First-principles data

Within DFT-r2SCAN, Ru3CoNiAl5 (P4mm) is found to have a density of electronic states g(E) within roughly 0.2 eV on either side of the Fermi level of 0.510 states/eV per atom.
C10F4N4S4 (P21/c, monoclinic) was studied in HSE06+D3(BJ) (remark: doubtful), where its m_h* (harmonic average over directions) equals 1.786 m_e.
Within MACE-MPA-0 (machine-learned potential), Ba3Al2Se6 (I4/mmm) is found to have a softest optical mode frequency at q = 0 (negative if unstable) of 35.29 cm^-1.
Ba6Ni5O15 (R32) (at 6 GPa) was studied in BEEF-vdW, where its net magnetic moment μ equals 0.08 Bohr magnetons per atom.